W monomer on Mo(110) with a quarter of the first-layer atoms replaced by Au | r²SCAN+rVV10 (remark: the added element's arrangement is assumed) | distance to the nearest Mo atom (at the easiest hop's saddle) 2.30 Å | height above the clean surface's outermost atom (at the easiest hop's saddle) 1.23 Å | Bader charge (at the easiest hop's saddle) 0.13 e | magnitude of its Hirshfeld spin moment (at the easiest hop's saddle) 0.00 μB